SrTe2O7 in P2/c by r2SCAN → energy of a vacancy of O in a face 0.87 eV